compound; space group; case; measured; functional; remark; total magnetic moment per atom [Bohr magnetons per atom]
CaNiF3; Pm-3m; -; -; PBEsol; -; 0.25
MoCoAgCu intermetallic; F-43m; -; -; PBE; -; 0.23
TiCu intermetallic; P4/mmm; lattice fixed to that of TiAl; -; PW91; doubtful; 0.00
LaVBN; P4/nmm; -; -; PBEsol; -; 0.10
Ru3Mo intermetallic; P4/mmm; lattice fixed to that of W3Mo; -; PBEsol; -; 0.00
TaCo2Al intermetallic; P4/mmm; lattice fixed to that of TaRu2Al; unstrained TaCo2Al (L2_1, Fm-3m): saturation moment per atom 0.375 μB; r²SCAN; -; 0.53
CoTi3; P4/mmm; -; -; vdW-DF-C09; doubtful: the smearing may have much effect on the result; 0.00
ScNi2Sn; Fm-3m; on the lattice of ScNi2Ga; -; LDA; -; 0.00
PtRhCu2 intermetallic; I-4m2; lattice fixed to that of PtAgCu2; -; revPBE; -; 0.21
AlCoCu2 intermetallic; P4mm; -; -; LDA; -; 0.01
HfNiGe; F-43m; on the lattice of TiNiGe; -; PBEsol0; -; 0.00
zirconium vanadium germanide ZrVGe2; P4/mmm; -; -; r²SCAN; -; 0.31
HfNi2Sn intermetallic; Fm-3m; lattice fixed to that of TiNi2Sn; -; LDA; -; 0.00
nickel germanide Ni3Ge; Pm-3m; lattice fixed to that of Ni3Sn; -; LDA+SOC; -; 0.00
FeAg intermetallic; P4/mmm; -; -; rSCAN; -; 1.54
cesium vanadium bromide CsVBr3; P63/mmc; -; -; r2SCAN+rVV10; -; 0.60